DFT results

Crystal; Space group; Functional; Distance to the next valence band [eV]
C10H21Cl2N3OPt; P-1, triclinic; r²SCAN+rVV10; 0.00
AgVWO6; P-31c, trigonal; DFT (r2SCAN); 0.33
LiBeSb; P6_3mc, hexagonal; DFT (r2SCAN); 0.05
C5H4Br2CuN; P21/c; r²SCAN+rVV10; 0.00
ordered Bi2Te0.5S2.5; C2/m, monoclinic; r²SCAN+rVV10; 0.08
Rb3RhO3; Cmcm; DFT (r2SCAN); 0.00
KSrBP2O8; Cc, monoclinic; DFT (r2SCAN); 0.00
prilocaine; P-1, triclinic; r²SCAN+rVV10; 0.04
calcium carbonate; P-1, triclinic; DFT (r2SCAN); 0.31
cesium uranyl nitrate; R-3c, rhombohedral; DFT (r2SCAN); 0.00
HfPtSn; F-43m; DFT (r2SCAN); 0.00
AgCoO3; P-1, triclinic; r²SCAN+U; 0.20
CsTl2SbBr6; R3; r²SCAN+rVV10; 0.15
ZnScGaO4; Imma, orthorhombic; DFT (r2SCAN); 0.00
BaZnSe2; P4_2/m, tetragonal; r²SCAN+rVV10; 0.54
K2AgSbCl6; P-1, triclinic; r²SCAN+rVV10; 0.98
Rb2Cu2TiS4; P42/mcm; DFT (r2SCAN); 0.00
C30H28S2; P-1, triclinic; r²SCAN+rVV10; 0.59
AuIrS2; C2/c, monoclinic; DFT (r2SCAN); 0.55
Na5H7Se4O18; P-1, triclinic; DFT (r2SCAN); 0.00
C17H13FO4S; P-1, triclinic; r²SCAN+rVV10; 0.28
Sr2AgTcO6; P21/c; DFT (r2SCAN); 0.00
CsNa2CuCl4; Cmcm, orthorhombic; r²SCAN+rVV10; 0.00
Rb3NaTe2; Ibam; r²SCAN+rVV10; 0.00
RbMgZnCl5; C2/c; r²SCAN+rVV10; 0.00
BaSnS2; Pmn2_1, orthorhombic; r²SCAN+rVV10; 0.12
ordered Rb0.75Na0.25Pb; Cmcm, orthorhombic; DFT (r2SCAN); 0.01
K2PbSc2O6; C2/m; DFT (r2SCAN); 0.00
Mg7SCl12; R-3, rhombohedral; DFT (r2SCAN); 0.06
LaAuSe2; Pbcm, orthorhombic; r²SCAN+rVV10; 0.10
ordered Ba0.75Sr0.25S; P4/mmm, tetragonal; r²SCAN+rVV10; 0.00
PZT 20/80; Cmm2, orthorhombic; DFT (r2SCAN); 0.02